Computed values

| Crystal | Symmetry | Method | Remark | Result |
|---|---|---|---|---|
| Mg2Hg2S3Se | No. 160 | r²SCAN | - | direction-averaged hole mass mh (harmonic mean) 0.316 m_0 |
| Hf2ZrS3Se3 | No. 156 | r²SCAN+D3(BJ) | - | direction-averaged hole mass mh (harmonic mean) 0.285 m_0 |
| Be2CdZnTe4 | No. 156 | r²SCAN+D3(BJ) | - | direction-averaged hole mass mh (harmonic mean) 0.376 m_0 |
| ZnLi2SiS4 | No. 31 | MGGAC | doubtful | direction-averaged hole mass mh (harmonic mean) 1.395 m_0 |
| CaAl2Te4 | No. 125 | WC | - | direction-averaged hole mass mh (harmonic mean) 0.451 m_0 |
| CaCd2C3N6 | No. 12 | rSCAN | - | direction-averaged hole mass mh (harmonic mean) 1.374 m_0 |
| Na2BaS2 | No. 164 | mTASK | doubtful | direction-averaged hole mass mh (harmonic mean) 1.619 m_0 |
| Li2TiF6 | P-31m | MS2 | - | direction-averaged hole mass mh (harmonic mean) 2.177 m_0 |
| MgAs2O6 | P-31m | GGA-PBEsol | doubtful: two programs disagree under PBEsol | direction-averaged hole mass mh (harmonic mean) 2.978 m_0 |
| Ca2AuN | R-3m | EV93 | doubtful | direction-averaged hole mass mh (harmonic mean) 2.703 m_0 |
| HfSnGe2O8 | No. 65 | GGA-PBEsol | - | direction-averaged hole mass mh (harmonic mean) 1.537 m_0; Voigt–Reuss–Hill shear modulus 109.2 GPa; E_Hill 280.7 GPa; Poisson's ratio from the Hill-averaged bulk and shear moduli 0.285; isotropic aggregate VP 7.082 km/s |
| Ba2AgCuTe2F2 | P-4m2 | GGA-PBEsol | - | direction-averaged hole mass mh (harmonic mean) 0.469 m_0 |